Simulation summary

| Crystal | Symmetry | Case | Method | Remark | Result |
|---|---|---|---|---|---|
| monoclinic ZrO2 | P21/c | Au on Zr's site, net spin 0 μB at charge +1 and 1 μB at charge 0 | HISS | one charge is never the lowest (negative U); the carrier changes its orbital on the way; one vibration describes it poorly; from an extrapolated curve; such barriers missed their lab check, and real ones can be far lower | electron capture barrier from Marcus theory (initial charge state +1) 0.01 eV |
| wurtzite GaN | - | Sr-for-Ga substitution, charge 0, spin 1/2, about Cs symmetry, nucleus: Ga with 4 N at 1.93 to 1.95 Å, 3.29 Å from the atom with the most spin | PBEsol on HSE06 geometries | - | e²qQ/h for ⁶⁹Ga -3.61 MHz; spin density integrated over the atom's Voronoi cell -0.001 electrons |
| a-In-Zn-O (cation ratio In:Zn = 1:5) | - | Zn atom (bonded to 4 O; 3.45 Å from the defect) at an O vacancy holding two H (charge +2; as one H on metal and a hydroxyl; the missing O was bonded to 4 Zn; nearest metals Zn at 1.9 Å, Zn at 2.0 Å, Zn at 2.2 Å, Zn at 2.4 Å and Zn at 2.7 Å) | HSE06 on r²SCAN geometries | such values missed their lab check; a learned potential made the glass; the sign means little, as η is near 1 | ⁶⁷Zn C_Q 22.2 MHz |
| gaseous SiHMeCl | - | name: chlorohydrido(methyl)silicon | G0W0@ωB97X-D3(BJ)//ωB97X-D3(BJ) | not checked against measurements | binding energy of occupied level 7 counted down from the HOMO, degenerate levels counted once 14.9 eV; binding energy of occupied level 8 counted down from the HOMO, degenerate levels counted once 15.1 eV; binding energy of occupied level 9 counted down from the HOMO, degenerate levels counted once 16.8 eV; binding energy of occupied level 10 counted down from the HOMO, degenerate levels counted once 17.3 eV; binding energy of occupied level 11 counted down from the HOMO, degenerate levels counted once 23.1 eV; binding energy of occupied level 12 counted down from the HOMO, degenerate levels counted once 25.3 eV |
| amorphous HfO2 with 6.7 OH per nm² | - | intact adsorbed CH3F, coverage 0.84 per nm² | r²SCAN on r²SCAN+rVV10 geometries | one small patch, and a learned potential made the glass | adsorbate-induced vacuum level shift relative to the adsorbate-free surface -0.19 eV |
| polar orthorhombic (Pca21) Hf0.75Zr0.25O2 with Sc on 12.5% of the cation sites and compensating vacancies on 3.12% of the O sites | - | stress-free, one quasi-random Hf21Zr7Sc4O62 cell, uniform polarization reversal with the polar and spacer layers swapping roles | r²SCAN+rVV10 | - | transition-state cell volume normalised by the number of cation sites 33.30 Å3; calculated energy gap (at the transition state) 4.40 eV |
| TiSi | Pnma | interstitial I, most stable site, I takes a site of Si and pushes that atom out, I next to 7 Ti and 4 Si, host Si displaced off the lattice sites, I taken from I2 gas | r²SCAN | not checked against measurements; the lowest interstitial has a host atom off its site, which may take a high barrier to reach; in the undisturbed crystal it would dissolve less, bind to vacancies much more strongly and perhaps move faster; the small cell strains the interstitial, raising its energy | energy of solution ΔE_sol (ZPE not included) 8.28 eV; zero-point-corrected energy of solution ΔE_sol 8.30 eV |
| the first intermediate in the aqueous cleavage of the Si-N bond of Si(OSiH3)2(NH2)-NHSiH3 (a cluster model of silicon oxynitride) by H2PO4⁻ | - | 3 further explicit waters, etchant at 1 mol/L, associative path; at this point: adduct | ωB97M-V/SMD//B3LYP-D4 | - | Wiberg bond order (WBO) of the silicon–nitrogen bond to the leaving group 0.77; intrinsic atomic orbital (IAO) charge on the Si center 1.79 e; IAO-derived partial atomic charge on the N being displaced -1.16 e |